First-principles data

compound & space group & functional & energy of formation [eV/atom] \\
\hline
manganese germanium nitride (MnGeN2) & No. 33 & DFT (PBEsol) & -0.16 \\